Calculated properties

r2SCAN+rVV10 gives SnAs2S (Pmn2_1) a density ρ of 5.19 g/cm^3, an E_compound − E_competing phases of 8 meV/atom and a cohesive energy per atom of 3.42 eV per atom.

r²SCAN gives Na2Mo5O16 (Fmm2) a density ρ of 4.35 g/cm^3 and a cohesive energy per atom of 5.37 eV per atom.

r²SCAN gives Y2RuZn3 (R-3m) a density ρ of 7.25 g/cm^3, an E_compound − E_competing phases of 9 meV/atom, a cohesive energy per atom of 3.57 eV per atom and a N(EF) of 0.53 per eV per atom.

r2SCAN+rVV10 predicts that PaCsSe3 (Cmcm) has a density ρ of 5.99 g/cm^3, an E_compound − E_competing phases of 20 meV/atom and a cohesive energy per atom of 4.77 eV per atom.

r²SCAN gives ordered U2Se0.5S0.5 (P-6m2) a density ρ of 14.48 g/cm^3, an E_compound − E_competing phases of 25 meV/atom, a cohesive energy per atom of 5.60 eV per atom and a N(EF) of 1.40 per eV per atom.

Measurements on K2S2O7 (monoclinic, C2/c) find a density of 2.512 g/cm³. GGA-PBE gives K2S2O7 (Cm) a density ρ of 2.05 g/cm^3, an E_compound − E_competing phases of 50 meV/atom and a cohesive energy per atom of 4.31 eV per atom.

r²SCAN predicts that GaOsMnMo (I-4m2) has a density ρ of 11.88 g/cm^3, a cohesive energy per atom of 5.00 eV per atom and a N(EF) of 0.64 per eV per atom.

r2SCAN+U gives Cs2CrVF6 (C2/m) a density ρ of 4.28 g/cm^3 and an E_compound − E_competing phases of 70 meV/atom.

r²SCAN gives MgNaSiAs4P (I-4) a density ρ of 3.62 g/cm^3 and a cohesive energy per atom of 3.04 eV per atom.

Experimentally, PbTiO3 (macedonite, tetragonal, P4mm) has a density of 7.82 g/cm³ (natural mineral). GGA-PBE predicts that cubic PbTiO3 (Pm-3m) has a density ρ of 8.06 g/cm^3, an E_compound − E_competing phases of 44 meV/atom and a cohesive energy per atom of 5.79 eV per atom.

r2SCAN+U predicts that Sr2MnInO5 (Ima2) has a density ρ of 5.25 g/cm^3 and an E_compound − E_competing phases of 104 meV/atom.

GGA-PBE gives Al2Co2Si (P-4c2) a density ρ of 5.20 g/cm^3, an E_compound − E_competing phases of 129 meV/atom, a cohesive energy per atom of 4.71 eV per atom and a N(EF) of 0.30 per eV per atom.